Simulation summary

Task: estimate the result of a mean-field microkinetic model on r²SCAN+rVV10//rev-vdW-DF2 (worse than guessing on published processes) for thermal ALD growth of Mo on the (110) surface of molybdenum by successive exposures to bis(cyclopentadienyl)dihydridomolybdenum(IV), O2 and H2 (doses: 10 Pa for 2 s then 100 Pa for 10 s then 100 Pa for 10 s, with 5 s purges) (remark: this model missed its lab check; the precursor already loosens a ligand as it lands; the model has no sink for the precursor's carbon, so any that stays limits growth; saturation is unsure, as dense layers rebuild the surface; self-limited growth, with solid MoO2 favoured).
Answer: net Mo growth per cycle at 100 °C 0.29 atoms/nm²

Q: What does a mean-field microkinetic model on optB88-vdW//rev-vdW-DF2 (worse than guessing on published processes) give for thermal ALD of Mo2N on Mo/N-terminated β-Mo2N(001) from MoH2Cp2, then H2, then NH3 (doses: 10 Pa for 2 s then 100 Pa for 10 s then 100 Pa for 10 s, with 5 s purges) (remark: this model missed its lab check; the model lacks some of a nitride's states, so a lack of growth may be false; the precursor already loosens a ligand as it lands; the model has no sink for the precursor's carbon, so any that stays limits growth; saturation is unsure, as dense layers rebuild the surface; self-limited growth, off the film's composition, with solid C favoured)?
A: The net Mo growth per cycle at 400 °C is 0.16 atoms/nm² and the net N growth per cycle at 400 °C is 0.16 atoms/nm².

Task: estimate the result of a mean-field microkinetic model on rev-vdW-DF2 (worse than guessing on published processes) for thermal ALD of Mo3Si on Si-terminated Mo3Si(110) from MoH2Cp2, then Si2Cl6, then H2 (doses: 10 Pa for 2 s then 100 Pa for 10 s then 100 Pa for 10 s, with 5 s purges) (remark: this model missed its lab check; growth from the precursor alone may be false; the model has no sink for the precursor's carbon, so any that stays limits growth; some by-products' volatility is assumed; no growth of Mo3Si; that may be false, as this functional puts deposition too far uphill).
Answer: net Mo growth per cycle at 100 °C 0.00 atoms/nm² and net Si growth per cycle at 100 °C 0.00 atoms/nm²

Task: estimate the result of a mean-field microkinetic model on rev-vdW-DF2 (worse than guessing on published processes) for thermal ALD of Mo5Si3 onto the Si-terminated Mo5Si3(110) substrate from Mo((CH3)3CN)2(N(CH3)2)2, then Si2H6 (doses: 10 Pa for 2 s then 100 Pa for 10 s, with 5 s purges) (remark: this model missed its lab check; growth from the precursor alone may be false; the model has no sink for the precursor's carbon, so any that stays limits growth; saturation is unsure, as dense layers rebuild the surface; no growth of Mo5Si3, with solid C favoured; that may be false, as this functional puts deposition too far uphill).
Answer: net Mo growth per cycle at 100 °C 0.00 atoms/nm², net Si growth per cycle at 100 °C 0.00 atoms/nm², net Mo growth per cycle at 200 °C 0.0061 atoms/nm² and net Si growth per cycle at 200 °C 0.012 atoms/nm²

Task: estimate the result of a mean-field microkinetic model on optB88-vdW//rev-vdW-DF2 (worse than guessing on published processes) for thermal ALD of MoSi2 on Si-terminated hexagonal MoSi2(10-11) by sequential exposure to MoI4, SiH4 and H2 (doses: 10 Pa for 2 s then 100 Pa for 10 s then 100 Pa for 10 s, with 5 s purges) (remark: this model missed its lab check; growth from the precursor alone may be false; saturation is unsure, as dense layers rebuild the surface; unlimited, CVD-like growth from an endless supply of gas, with solid MoI2 favoured; the amount may depend on the film's assumed reach).
Answer: net Mo growth per cycle at 200 °C 19 atoms/nm² and net Si growth per cycle at 200 °C 38 atoms/nm²